First-principles data

Within PBEsol, CdGePSb [C2, No. 5] is found to have an atomic volume of 26 Å3/atom.
Within PBEsol, Cd5HgS3Te3 [Cm, No. 8] (biaxial ε_∥ = -1.6%, (001) plane) is found to have an atomic volume of 29 Å3/atom.
Within BLYP, La2Se2HF [P-6m2, No. 187] is found to have a calculated band-gap energy of 2.1 eV.
Cs2PbF2Br4 [I4/mmm, No. 139] was studied in SCAN, where its calculated lowest direct band-gap energy E_dir equals 1.546 eV.